Q: What does PBEsol ΔSCF on r2SCAN+rVV10 geometries give for a surface Ru atom (bonded to 9 Ru, and to Hf of the adsorbate; level with the adsorbate-free surface's top heavy atom) beside intact adsorbed HfCp2Cl2 on clean Ru(0001) (adsorbed at an areal density of 0.99/nm²) (remark: its lab check passed, but had no case like this; partly dissociated, with a bond stretched by over 18%)?
A: The Ru 3d5/2 BE shift from the substrate signal is -0.43 eV.

Q: What does r2SCAN ΔSCF on r2SCAN+rVV10 geometries give for a Ru atom (in HO4Ru; bonded to H and 4 O, and to 2 Si of the surface) of reacted RuO4 (split into HO3Ru (with H from the slab, on Si) and O (on Si)) on Si(110), with one H on each top Si atom (coverage 0.80 per nm²) (remark: not checked against measurements; other products may be lower; less sure for a transition metal in a compound)?
A: The Ru 3d5/2 BE shift from Ru with 4 bonded O neighbors in RuO4 vapor is -10.25 eV, the Ru 3d5/2 XPS shift due to initial-state effects, relative to Ru with 4 bonded O neighbors in RuO4 vapor is -6.69 eV and the final-state contribution to the Ru 3d5/2 core-level shift relative to Ru bonded to 4 O in gas-phase RuO4 is -3.56 eV.

Task: estimate the HSE06 ΔSCF on r2SCAN+rVV10 geometries result for a Ru atom (bonded to 4 O, and to As of the surface) of intact adsorbed RuO4 on bare GaAs(110) (coverage 0.74 per nm²) (remark: not checked against measurements; partly dissociated, with a bond stretched by over 18%; a bond of the surface opens; less sure, as electrons probably drifted into a level that the hole pulls down; less sure for a transition metal in a compound).
Answer: Ru 3d5/2 BE shift from Ru with 4 bonded O neighbors in RuO4 vapor -7.41 eV